* Cu on a Si site at the Si-terminated CoSi2(111)/N-terminated wurtzite AlN(000-1) coincidence interface, substituting for Si 2.3 Å from the interface plane, one solute atom per 1.10 nm², matched at 9:13 surface cells, rotated by 13.9°, AlN strained by 0.7% and 0.7%: r2SCAN meta-GGA (remark: not checked against measurements; an idealized interface, with no sites tried inside the AlN) solute binding energy relative to a substitutional site in bulk CoSi2, negative if bound -0.86 eV